Calculated properties

Crystal; Space group; System; Functional; Remark; Result
Ru (0001), bare; -; "reaction Ru(EtCp)(dmpd) → C14H19Ru* + H* (by C-H scission; Ru(EtCp)(dmpd) = (2,4-dimethylpentadienyl)(ethylcyclopentadienyl)ruthenium) at a full inhibitor layer of acetylacetone (enol) (bound by Hacac → C5H7O2* + ½ H2; 2.5 per nm²), less one molecule per cell,, 1.57 nm² cell"; r²SCAN+rVV10; -; "C–H distance between the reacting atoms in the transition state 1.55 Å; H–Ru distance between the reacting atoms in the transition state 1.72 Å; C–Ru distance between the reacting atoms in the transition state 2.33 Å"
amorphous Si3N4 with 4.3×10¹⁴ cm⁻² NH2 and 4.3×10¹⁴ cm⁻² NH; -; "(cyclopentadienyl)tris(dimethylamido)hafnium adsorbed on a full inhibitor layer of 1,2,4-triazole (bound by triazole + NH2* → C2H2N3* + NH3; 3.4 per nm²), less one molecule per cell,, 1.16 nm² cell"; transition-state theory on HSE06-D3(BJ)//r²SCAN+rVV10; "not checked against measurements; one patch of a glass that a learned potential made; the slab has a lower form; with estimated vibrations"; "Arrhenius activation energy Ea,des for desorption of the intact molecule, T = 250 °C 1.13 eV; log10[k_des,mol (s⁻¹)] at 150 °C 5.7; log10[k_des,mol (s⁻¹)] at 250 °C 8.3; log10[k_des,mol (s⁻¹)] at 350 °C 10.0"
the reaction CCHCHO* → CCHCO* + H* on Co(0001); -; -; RPBE//rev-vdW-DF2; -; Ea from the adsorbed reactant 0.73 eV
polar o-phase of Hf0.5Zr0.5O2 (Pca2₁); -; (011) film at -2% biaxial strain, one quasi-random Hf16Zr16O64 cell; HSE06 on r²SCAN+rVV10 geometries; not checked against measurements; computed band gap 5.71 eV
second transition state in the aqueous cleavage of the Sn-O bond of Sn(OH)3-OSn(OH)2CH3 (a cluster model of a tin-oxo resist) by F⁻; -; "3 further explicit waters, etchant at 1 mol/L, a path on which the metal first binds the new group; at this point: Sn-O breaks"; B3LYP-D4/C-PCM; -; "length of the Sn–O bond to the leaving group 3.107 Å; imaginary frequency magnitude 85 cm-1"
gas-phase abstraction Ni(acac)2 + OH → Ni(CH3C(O)CHC(CH2)O)(acac) + H2O; -; acac: acetylacetonate; transition-state theory with Eckart tunneling on ωB97M-V//ωB97X-D3(BJ); "not checked against measurements; a ground state's spin is unsure"; "log₁₀ reaction probability per collision (100 °C, high-pressure limit) -4.2; log₁₀ reaction probability per collision (200 °C, high-pressure limit) -4.3; log₁₀ reaction probability per collision (300 °C, high-pressure limit) -4.3; log₁₀ reaction probability per collision (400 °C, high-pressure limit) -4.3"
α-Al2O3; R-3c, #167; Zn_{Al} defect, charge 0, spin 1/2, about C1 symmetry, nucleus: O with 3 Al at 1.85 to 1.96 Å and 1 Zn at 1.92 Å, 3.94 Å from the atom with the most spin; DD-PBE0 on HSE06 geometries; -; "a_iso(¹⁷O) -27.8 MHz; anisotropic part b of the ¹⁷O hyperfine interaction (A∥ = a_iso + 2b) -27.1 MHz; ¹⁷O quadrupole coupling constant -3.95 MHz; ∫(ρ↑ − ρ↓) dV over the atom's Voronoi cell 0.157 electrons"
gas-phase dissociative electron attachment e⁻ + RhCp(NMe3) → Rh(NMe3)⁻ + Cp; -; -; PBE0-D3(BJ)//ωB97X-D3(BJ); not checked against measurements; thermochemical reaction threshold ΔE(0 K) 3.18 eV